DFT results

HfO2 [Pca21], interstitial H next to interstitial O, in its lowest form at each charge by HSE06 hybrid DFT (remark: not checked against measurements) => lowest principal value of the defect elastic dipole, q = -3, Fermi energy at the valence-band maximum (expansion positive) 4.0 eV, P_2 (principal elastic dipole components ordered P_1 ≤ P_2 ≤ P_3, positive = expansive), q = -3, E_F = E_VBM 18.1 eV, P_max(q = -3, E_F = E_VBM), largest eigenvalue of the elastic dipole tensor (positive = expansion) 26.4 eV
4H-SiC, Mo on the Si site, most stable geometry for each charge state by HSE06 hybrid DFT (remark: not checked against measurements) => lowest principal value of the defect elastic dipole, q = +1, Fermi energy at the valence-band maximum (expansion positive) 2.2 eV, P_2 (principal elastic dipole components ordered P_1 ≤ P_2 ≤ P_3, positive = expansive), q = +1, E_F = E_VBM 10.2 eV, P_max(q = +1, E_F = E_VBM), largest eigenvalue of the elastic dipole tensor (positive = expansion) 12.8 eV
wurtzite AlN, B on the Al site, most stable geometry for each charge state by r2SCAN meta-GGA (remark: not checked against measurements) => lowest principal value of the defect elastic dipole, q = +1, Fermi energy at the valence-band maximum (expansion positive) -12.5 eV, P_2 (principal elastic dipole components ordered P_1 ≤ P_2 ≤ P_3, positive = expansive), q = +1, E_F = E_VBM -7.7 eV, P_max(q = +1, E_F = E_VBM), largest eigenvalue of the elastic dipole tensor (positive = expansion) 1.2 eV